Computed values

Formula & Space group & Case & Method & Remark & Result \\
\hline
Ni$_{3}$Bi$_{2}$Se$_{2}$ & #199 & substitutional P impurity at the Se site, site fraction 1/8 & r²SCAN+SOC & - & DOS near E$_{F}$ (about ±0.4 eV) 0.437 states/eV per atom \\
Ag$_{5}$Sn & #12 & (010) surface, film 8.8 angstroms in thickness & r²SCAN+SOC & doubtful: it includes the strain energy of another functional's geometry & surface energy 0.92 J/m2 \\
MgInAlO4 & Cm & neutral O interstitial, 28-atom cell, from the pure elements & MS0 & doubtful: it includes the strain energy of another functional's geometry & E$_{f}$ 1.15 eV \\
RhAsS & #29 & substitutional Ru impurity at the Rh site, site fraction 1/8 & r²SCAN & - & cell length a 5.809 Å; cell parameter along the b axis 5.819 Å; unit cell dimension c 5.802 Å; ⟨d$_{NN}$⟩ (dopant site, 6-fold coordination) 2.410 Å; change in cell volume per atom 0.071 % \\